Computed values

HSE06 predicts that Al on Zr's site next to Si on Hf's site in HfZrO4 in Pc (polar orthorhombic phase, Hf and Zr in alternate (001) planes, charge 0, spin 1/2, about C1 symmetry, nucleus: O with 2 Hf at 2.00 to 2.21 Å and 1 Zr at 2.14 Å, 2.87 Å from the atom with the most spin) (remark: a lower, rearranged state exists) has a net p spin on the atom (in its PAW sphere) of 0.020 electrons.
HSE06 predicts that substitutional F on the O site paired with substitutional Ge on the Al site in α-Al$_2$O$_3$ in R-3c, no. 167 (charge -1, spin 1/2, about C1 symmetry, nucleus: O with 4 Al at 1.87 to 1.99 Å, 2.86 Å from the atom with the most spin) (remark: this charge is never the stable one) has a net p spin on the atom (in its PAW sphere) of 0.017 electrons.
HSE06 predicts that substitutional Si on the Hf site paired with an O monovacancy in ferroelectric orthorhombic HfO$_2$ (charge -3, spin 1/2, on the O site with 3 Hf at a mean 2.10 Å, about C1 symmetry, nucleus: O with 4 Hf at 2.14 to 2.23 Å, 3.47 Å from the atom with the most spin) (remark: the electron may be partly the host's own) has a net p spin on the atom (in its PAW sphere) of 0.019 electrons.